{"compound": "Zn4Sn2SeS3Cl8", "space_group": "Pm", "method": "r2SCAN+rVV10", "bulk modulus [GPa]": 23}